CoIrSi$_{2}$Y (I-4m2) / hybrid DFT (HSE06) / lowest optical phonon at the zone centre (negative if imaginary): 146.8 cm⁻¹
AlCoRhZr (F-43m) / DFT-PBEsol (remark: not the ground state) / lowest optical phonon at the zone centre (negative if imaginary): 171.3 cm⁻¹
YCo2SiP (I4mm) / SevenNet-l3i5 (machine-learned potential) / lowest optical phonon at the zone centre (negative if imaginary): 150.1 cm⁻¹
AuBa$_{2}$ClO$_{2}$ (R-3m) / MACE-MPA-0 (machine-learned potential) / lowest optical phonon at the zone centre (negative if imaginary): 37.96 cm⁻¹
Y2Au2Ga (Cmmm) / hybrid DFT (HSE06) / lowest optical phonon at the zone centre (negative if imaginary): 70.15 cm⁻¹
CaCuMgSi$_{2}$ (I-4m2) / hybrid DFT (HSE06) / lowest optical phonon at the zone centre (negative if imaginary): 126.4 cm⁻¹
NbV (Cmmm) / DFT (r2SCAN) / lowest optical phonon at the zone centre (negative if imaginary): 138.5 cm⁻¹
LaYPtCu (Amm2) / PET-MAD-S 1.6 (machine-learned potential) / lowest optical phonon at the zone centre (negative if imaginary): 67.41 cm⁻¹